DFT results

Al3AsSb2 [Pmm2] by TASK -> theoretical minimum vertical band gap 1.624 eV
VW$_{3}$C$_{2}$N$_{2}$ [R-3m] by PBEsol -> average volume per atom 9.8 Å³/atom
AlLa$_{3}$S [Pm-3m] by PET-OMat-S (machine-learned potential) -> average volume per atom 32.8 Å³/atom
Al$_{2}$BP$_{2}$As [P3m1], -1.5% biaxial strain in the (10-10) plane, other dimensions held by PET-MAD-S 1.6+D3(BJ) (machine-learned potential) -> strain energy per atom 6.645 meV atom⁻¹, average in-plane stress (tensile positive) -3.990 GPa
VAu [P4/nmm] by HSE06 -> electronic density of states near the Fermi level (within about 0.2 eV) 0.478 states/eV per atom, spin polarization near E$_{F}$ 15.03 %, largest local magnetic moment (spin contribution) 0.996 Bohr magnetons
TaNi6Cd [P4/mmm] by PBEsol -> E$_{form}$ -0.19 eV atom⁻¹
Ag$_{3}$B [P6$_{3}$22] by OFR2 -> E$_{form}$ 0.47 eV atom⁻¹
Au$_{2}$SrAs$_{2}$ [I4/mmm] by OFR2 -> electronic density of states near the Fermi level (within about 0.2 eV) 0.331 states/eV per atom
HgMgGe$_{2}$As$_{4}$ [I-4], +2.4% uniaxial strain along [001] by HSE06 -> average volume per atom 25.2 Å³/atom
Mo$_{2}$CaBaN$_{2}$ [P-4m2] by LDA -> E$_{form}$ -0.47 eV atom⁻¹
InCl2Br [C2/m] by PET-OMAD-S+D3(BJ) (machine-learned potential) -> maximum zone-centre vibrational frequency of the computational cell 281.4 cm-1
Zn2HgAsI3 [Pm] by PBEsol -> lowest Γ-point phonon frequency excluding acoustic modes (imaginary reported as negative) 22.57 cm-1
SnNi$_{4}$Y [Cmmm] by r2SCAN -> electronic density of states near the Fermi level (within about 0.2 eV) 0.744 states/eV per atom
Al$_{6}$Pt$_{4}$RhNi [I4/mmm] by HISS -> electronic density of states near the Fermi level (within about 0.4 eV) 0.265 states/eV per atom
ordered K$_{0.5}$Na$_{1.5}$Te [P-4m2] by PET-OMat-S (machine-learned potential) -> shear modulus (VRH average) 8.07 GPa, Hill Young's modulus E$_{H}$ 20.99 GPa, elastic constant C$_{11}$ 29.30 GPa, elastic constant C$_{12}$ 12.19 GPa, elastic constant C$_{13}$ 11.20 GPa, elastic constant C$_{33}$ 30.62 GPa
Ta5W [P-3m1], at 16 GPa by LDA -> electronic density of states near the Fermi level (within about 0.2 eV) 0.968 states/eV per atom